First-principles data

crystal	theory	result
tetragonal RuO$_{2}$(100)/cubic BaF$_{2}$(111) junction, lattice match 3	r²SCAN+rVV10	minimum distance across the interface d$_{min}$ 2.02 Å; interface dipole barrier 2.00 eV
P-62m Pt2Ge(10-11) on P63mc AlN(10-10)	r²SCAN+rVV10	minimum distance across the interface d$_{min}$ 1.91 Å; interface dipole barrier 0.844 eV
cubic PdCu$_{3}$(110)/cubic Na$_{2}$Te(110) junction, lattice match 2	r²SCAN+rVV10	minimum distance across the interface d$_{min}$ 2.61 Å; interface dipole barrier 0.970 eV
rhombohedral Cs$_{2}$O(0001)/cubic C(111) junction, lattice match 4	r²SCAN+rVV10	minimum distance across the interface d$_{min}$ 3.11 Å
cubic FeCo(110)/rhombohedral CuAlO$_{2}$(01$\bar{1}$2) junction	r²SCAN+rVV10	minimum distance across the interface d$_{min}$ 2.08 Å; interface dipole barrier 1.06 eV
hexagonal Ti(0001)/cubic NaI(100) junction, lattice match 2	r²SCAN+rVV10	minimum distance across the interface d$_{min}$ 2.92 Å; interface dipole barrier 2.39 eV
Fm-3m Au(111) on R-3c Al2O3(01-12)	r²SCAN+rVV10	minimum distance across the interface d$_{min}$ 2.42 Å; interface dipole barrier 0.751 eV
P63mc ZnO(0001)B on P-6c2 BaTiSi3O9(0001), fit 2	r²SCAN+rVV10	minimum distance across the interface d$_{min}$ 1.67 Å; interface dipole barrier -0.323 eV
hexagonal Tc(10$\bar{1}$1)/cubic CdF$_{2}$(110) junction	r²SCAN+rVV10	minimum distance across the interface d$_{min}$ 2.12 Å; interface dipole barrier 0.841 eV
hexagonal YbSi$_{2}$(10$\bar{1}$1)/cubic ZnS(110) junction	r²SCAN+rVV10	minimum distance across the interface d$_{min}$ 2.47 Å; interface dipole barrier -0.799 eV
cubic LuPd(110)/cubic LiBr(110) junction, lattice match 2	r²SCAN+rVV10	minimum distance across the interface d$_{min}$ 2.75 Å; interface dipole barrier 0.263 eV
hexagonal Lu(0001)/cubic Mg$_{2}$Ge(111) junction	r²SCAN+rVV10	minimum distance across the interface d$_{min}$ 2.90 Å; interface dipole barrier 1.05 eV
orthorhombic Cu$_{3}$Sn(001)/cubic Be$_{2}$C(111) junction, lattice match 2	r²SCAN+rVV10	minimum distance across the interface d$_{min}$ 2.25 Å; interface dipole barrier 1.31 eV
hexagonal Co(0001)/orthorhombic BiF$_{3}$(100) junction	r²SCAN+rVV10	minimum distance across the interface d$_{min}$ 2.04 Å; interface dipole barrier 0.545 eV
P63/mmc PtSn(10-10) on 4H SiC(11-20)	r²SCAN+rVV10	minimum distance across the interface d$_{min}$ 2.14 Å; interface dipole barrier -0.583 eV
cubic Pt(100)/hexagonal BeO(10$\bar{1}$0) junction, lattice match 4	r²SCAN+rVV10	minimum distance across the interface d$_{min}$ 2.14 Å; interface dipole barrier 1.18 eV